Formula & Symmetry & Method & Result \\
\hline
TlGeAsTe$_{3}$ & P2$_{1}$/m, no. 11 & r²SCAN+rVV10 & mean Bader effective charge Q$_{B}$ of Tl 0.45 e; mean Bader effective charge Q$_{B}$ of Ge 0.29 e; mean Bader effective charge Q$_{B}$ of As 0.25 e; mean Bader effective charge Q$_{B}$ of Te -0.33 e \\
YCo$_{3}$ & R-3m, no. 166 & DFT (r2SCAN) & enthalpy of formation -0.1 eV atom⁻¹ \\